DFT results

Formula; Symmetry; System; Functional; Remark; Result
Al4 As1 P3; P-4m2; -; GFN1-xTB (tight binding); without LO-TO splitting; highest optical phonon frequency at Γ 420 cm⁻¹
ST12 Ge; -; -1.5% biaxial strain in the (001) plane; DFT (PBEsol); -; "strain energy E_s 4.682 meV atom⁻¹; mean in-plane stress σ_∥ (positive = tensile) -2.502 GPa"
Ag1 Ca1 La1 Se3; P2_1/m; on the lattice of CaLaAgTe3; DFT (PBEsol); -; computed band gap 1.3 eV
Au8 Hf1 Zr1; P4/m; -; HSE06 hybrid DFT; doubtful; near-Fermi-level density of states (DOS, window half-width ≈ 0.2 eV) 0.232 states/eV per atom
Y3AlN; Pm-3m; -; DFT-LDA; -; "VRH Poisson's ratio 0.204; longitudinal wave speed c_L in a polycrystal 6.345 km s⁻¹; v_t (polycrystal) 3.870 km s⁻¹; elastic-constant Debye temperature T_D 465.1 K"
As1 In5 N1 P2 Sb1; Cm; -; r2SCAN meta-GGA; -; heat of formation -0.2 eV per atom
In3GaAs3Sb; R3m; -; DFT-LDA; doubtful: it includes the strain energy of another functional's geometry; heat of formation -0.2 eV per atom
Cd1 Cu2 Ge1 S2 Se2; Fmm2; -; r2SCAN meta-GGA; -; softest optical mode frequency at q = 0 (negative if unstable) 52.40 cm⁻¹
Ca2 Nb1 O3; C2/m; -; TASK; doubtful: a missing or small moment may come from starting with too little spin, or none; near-Fermi-level density of states (DOS, window half-width ≈ 0.4 eV) 0.235 states/eV per atom
Ge1 S2 Zn1; R3m; -; PBEsol on HSE06 bands + spin-orbit coupling; -; "orientation-averaged electron mobility at 300 K 39.92 cm² V⁻¹ s⁻¹; electron mobility perpendicular to the c axis at 300 K 34.55 cm² V⁻¹ s⁻¹; 300 K electron mobility along the crystallographic c-axis 50.64 cm² V⁻¹ s⁻¹"
Ba1 Sn1 Te1; P-6m2; -; DFT-LDA; doubtful: it relaxed to a cell whose proportions differ from the given one's by over 8%; cell volume per atom 33 Å³ per atom
KNa2Au3P2; R-3m; -; DFT (PBEsol); -; "isotropic shear modulus μ (Hill approximation) 13.96 GPa; Hill-averaged Young's modulus 37.04 GPa; elastic stiffness constant C11 50.81 GPa; elastic stiffness constant C12 26.45 GPa; elastic stiffness constant C13 24.63 GPa"
N4 Zr3; R-3m; -1.6% biaxial strain in the (0001) plane; PET-OMAD-S (machine-learned potential); -; "strain energy E_s 9.552 meV atom⁻¹; mean in-plane stress σ_∥ (positive = tensile) -7.945 GPa"
Al1 Bi1 Se1; P2_1/m; -; rVV10; -; heat of formation -0.4 eV per atom
Ag1 Ru7; P4/mmm; -; r2SCAN+SOC; -; near-Fermi-level density of states (DOS, window half-width ≈ 0.2 eV) 0.992 states/eV per atom
Al1 Ge1 Pd5; P4/mmm; -; DFT (PBEsol); -; heat of formation -0.6 eV per atom